Simulation summary

We ran r²SCAN-L on CsRbPb2Br6 (cesium rubidium lead bromide) (space group Pmn2_1) (remark: doubtful: it includes the strain energy of another functional's geometry) and found that its enthalpy of mixing ΔH_mix from the Pnma end members CsPbBr3 and RbPbBr3 is 0.218 meV/atom.